Computed values

| Compound | Space group | Case | Theory | Remark | Result |
|---|---|---|---|---|---|
| AgInS | Ima2 | - | vdW-DF-cx | - | electronic DOS in a window of about ±0.4 eV centered on the Fermi energy 0.244 states/eV per atom |
| ordered Mg₀.₂Cd₀.₄Zn₀.₄O | I4̄m2, no. 119 | +1.6% biaxial strain in the (001) plane | SCAN+rVV10 | - | energy relative to the unstrained structure 1.640 meV atom⁻¹; mean biaxial stress (tension positive) 1.155 GPa |
| Be₂F₃I | Cm, no. 8 | +0.5% uniaxial strain along [010] | r2SCAN+D3(BJ) | - | energy relative to the unstrained structure 0.109 meV atom⁻¹; longitudinal stress in uniaxial tension (+) or compression (−) 0.559 GPa |
| YCrRh6 | P4/mmm | - | r2SCAN | - | lattice parameter a 3.873 Å; lattice parameter c 7.828 Å; mass density 10.73 g cm⁻³; average nearest-neighbor distance ⟨dNN⟩ 2.640 Å |
| Mo₂Al₃ | I4/mmm, no. 139 | at 4.5 GPa | r2SCAN | - | V/N 14.8 Å^3/atom |
| Mg2CdS2Te | P3m1 | - | PBEsol | - | E_form -0.94 eV/atom |
| C₂₂H₁₂N₂O₂S | P1̄, no. 2 | at 4 GPa | r2SCAN+D3(BJ) | doubtful | conduction-band effective mass 3.76 m_e |
| SnTaSTe₃ | P3m1, no. 156 | - | r2SCAN | - | calculated E_gap 0.00 eV |
| YAlTa₂O₈ | I4̄, no. 82 | - | B3LYP | - | calculated Eg (direct) 5.315 eV |
| Bi₃GaS₃Te₃ | Pm, no. 6 | -1.2% biaxial strain in the (001) plane | rev-vdW-DF2 | - | median optical transition energy 2.559 eV; energy relative to the unstrained structure 1.658 meV atom⁻¹; mean biaxial stress (tension positive) -0.725 GPa |
| Y₂W | I4/mmm, no. 139 | at 8 GPa | TM | - | electronic DOS in a window of about ±0.2 eV centered on the Fermi energy 1.407 states/eV per atom; mean Fermi velocity ⟨vF⟩ 3.271 10⁵ m/s |
| Nb₂Cr₃ | I4/mmm, no. 139 | - | r2SCAN | - | V/N 14.0 Å^3/atom |
| simple cubic silicon | - | +1.5% biaxial strain in the (001) plane | optB88-vdW | doubtful: the k-mesh, or the interpolation on it, may be too coarse | energy relative to the unstrained structure 5.406 meV atom⁻¹; mean biaxial stress (tension positive) 2.973 GPa |
| Cu2Zn2SSe3 | Cmmm | - | r2SCAN-L | - | calculated E_gap 0.00 eV |
| NaPbCoH₆ | Cm, no. 8 | - | HSE06 | doubtful: it includes the strain energy of another functional's geometry | E_form 0.01 eV/atom |
| copper metavanadate | P1̄, no. 2 | - | r2SCAN | - | magnetization M 0.11 μB per atom |